At the r²SCAN level, orthorhombic CdAs2Te2 in C222_1 shows a magnetic moment of 0.0 μB per atom.
According to PBE, NaMnF4 in P-1 has a magnetic moment of 0.7 μB per atom.
At the PBE level, Cs5GdSe4 in Pmmn shows a magnetic moment of 0.7 μB per atom.
At the PBEsol level, orthorhombic Ru2NaAs2 in Pnma shows a magnetic moment of 0.0 μB per atom.
At the PBE level, monoclinic LiI (lithium iodide) in C2/c shows a magnetic moment of 0.0 μB per atom.
At the r²SCAN+rVV10 level, orthorhombic Tl2P2S6 in Immm shows a magnetic moment of 0.0 μB per atom.
According to PBE, rhombohedral Bi2Ag3Cs3 in R-3m has a magnetic moment of 0.0 μB per atom.
At the r²SCAN+U level, trigonal MoCuK2F6 in P-3m1 shows a magnetic moment of 0.0 μB per atom.
According to optB86b-vdW, triclinic ordered AuI1.5Br0.5 in P-1 has a magnetic moment of 0.0 μB per atom.
At the PBE level, cubic In2ScNaF6 in Fm-3m shows a magnetic moment of 0.0 μB per atom.
At the r²SCAN+U+rVV10 level, trigonal NbMnI4 in P-3m1 shows a magnetic moment of 0.0 μB per atom.
According to r²SCAN, Cd2SiO4 in Fddd has a magnetic moment of 0.0 μB per atom.